First-principles data

r²SCAN+rVV10 predicts that a Mo_{i} center in hexagonal CdS has a shortest Mo–S separation, defect charge +3 of 2.60 angstrom, a shortest Mo–S separation, defect charge +1 of 2.51 angstrom and a shortest Mo–S separation, defect charge 0 of 2.46 angstrom.
HSE06 (partly with r²SCAN force constants) + T-matrix and Boltzmann transport predicts that a Mo_{Hf} center in baddeleyite-type HfO2 (charge state +2, free-carrier scattering neglected, defect concentration 1 × 10²⁰ cm⁻³, directionally averaged) (remark: the same calculation in r2SCAN missed its lab check on dopants that give free carriers; the defect's scattering is probably a little low; the host's anharmonic force constants fit less well than usual) has a phonon thermal conductivity at 300 K with defect-induced force-constant changes but no mass difference of 11.5 W/m·K.
DFT-r2SCAN gives substitutional Nb on the Si sublattice paired with a single Si vacancy in hexagonal Nb1 Si2 (space group P6222, hexagonal) (remark: this method missed its lab check on diffusion in compounds) a migration barrier along c of 1.69 eV and a c-axis diffusion activation energy Q, E_f + Em, stoichiometric composition at 300 °C of 6.09 eV.
ωB97M-V/SMD//B3LYP-D4 predicts that Sn–O bond cleavage in Sn(OH)3-OSn(OH)3 (SnO2 cluster model) by acetic acid in aqueous solution (3 extra explicit H2O, [etchant] = 1 M, incoming ligand coordinates to the metal first) (remark: this method missed its lab check; includes the metal's uptake of water; the metal may hold too few waters; forms with a further bridge, which can be much lower, were left out) has a free energy of the pre-reaction complex with respect to the isolated reactants at 25 °C of -47.0 kJ mol⁻¹, an activation free energy from the separated reactants to the first transition state (Sn–O bond formation) at 25 °C of -35.2 kJ mol⁻¹, a ΔG(INT) relative to isolated reactants (bond unbroken, new metal-bound group other than H₂O, T = 25 °C) of -90.2 kJ mol⁻¹, a Gibbs energy of the second transition state relative to the separated reactants (Sn-O forms and Sn-O breaks, 25 °C) of -40.8 kJ/mol and a Gibbs energy ΔG of the post-reactive complex relative to the reactants at infinite separation (25 °C) of -66.2 kJ mol⁻¹.
LAK on r²SCAN geometries predicts that an O atom (bonded to 1 In, 1 Ga and 1 Zn; 1.99 Å from the defect) at interstitial H (charge +1; as a hydroxyl; nearest metals Zn at 2.4 Å, Zn at 2.4 Å, Ga at 2.7 Å, In at 2.9 Å and Zn at 3.4 Å) in amorphous InGaZnO4 of low density (4.75 g/cm³) (remark: such values missed their lab check; a learned potential made the glass) has a NQCC C_Q for ¹⁷O of -2.88 MHz.
DFT-PBEsol gives a lone Cu adatom on the Ag-alloyed Ru(0001) surface, with Ag in 25% of top-layer sites (remark: the added element's arrangement is assumed) a minimum adatom–Ru distance in the ground-state adsorption geometry of 2.49 angstrom, an adatom height at the lowest-energy site, relative to the outermost atom of the clean surface of 1.53 angstrom, a Bader charge at the most stable site of 0.07 e and an abs(μ_spin) on the adatom (Hirshfeld, lowest site) of 0.00 μ_B.
optB88-vdW//rev-vdW-DF2 gives CH3C(CH)O* -> CH3C(C)O* + H* on RhSi(011) with the MnP structure, Si-terminated, in the b < a < c setting (remark: the same calculation in rev-vdW-DF2 missed its lab check) a forward barrier Ea,fwd, referenced to the adsorbed reactant of 1.46 eV.
harmonic transition-state theory on rev-vdW-DF2 predicts that the reaction SiH3* → SiH2* + H* on Ni/Si-terminated NiSi(010) (axes b < a < c) (remark: this method missed its lab check on barriers; a pose with a barely broken bond is lower) has a log10(k1/s⁻¹), forward step, T = 200 °C of 8.7, a log10(k1/s⁻¹), forward step, T = 300 °C of 9.4 and a log10(k1/s⁻¹), forward step, T = 400 °C of 9.8.
ωB97M-V//ωB97X-D3(BJ) predicts that the gas-phase dissociative electron attachment e⁻ + Si(OMe)3(OEt) → Si(OMe)3⁻ + OEt (remark: not checked against measurements; a structure keeps a stray imaginary mode) has a thermochemical reaction threshold ΔE(0 K) of 3.81 eV.
DD-r²SCAN predicts that an Os_{Zr} center in monoclinic ZrO2 (space group P21/c, monoclinic) (overall spin moment 1 μB when the defect charge is -1, 0 μB when it is -2) (remark: such values missed their lab check) has an Eem^vert (e⁻ capture, initial q = -1) of 0.14 eV and a Franck-Condon photoionization energy for electron release from charge -2 of 2.29 eV.
r²SCAN (VASP) gives substitutional C on the Si site at the (111) intrinsic stacking fault in cubic Si (space group Fd-3m, cubic) (q = 0) a Bader charge of C at the site nearest the fault plane of -2.4 e, a distance from C on the site closest to the fault plane to its nearest Si neighbor of 2.011 angstrom, an off-center displacement of C at the site closest to the fault plane of 0.01 angstrom, a Bader charge on C in the bulk-like region far from the fault of -2.4 e, a smallest carbon–silicon separation well away from the fault of 2.013 angstrom and an off-center displacement of C far from the fault of 0.00 angstrom.
PW6B95-D3(BJ)//ωB97X-D3(BJ) gives the reactant complex of the gas-phase abstraction Co(tmeda)Cl2 + CH3 → Co(tmeda)Cl + CH3Cl (triplet; tmeda: tetramethylethylenediamine) (remark: not checked against measurements; spin-contaminated) an enthalpy relative to the separated reactants at 298 K of -52.2 kJ mol⁻¹.